First-principles data

compound & system & functional & mean distance between bonded magnesium and nitrogen atoms [Å] & shortest intermolecular carbon–hydrogen contact distance [Å] & shortest intermolecular H···H distance [Å] & shortest intermolecular C···C distance [Å] \\
\hline
solid Mg(C13H25N2)2 (C13H25N2 has SMILES CC(=CC(C)=NC(C)(C)C)[N-]C(C)(C)C) & molecular crystal, space group P21/c, 4 formula units per primitive cell & rev-vdW-DF2 & 2.101 & 2.66 & 2.13 & 3.44 \\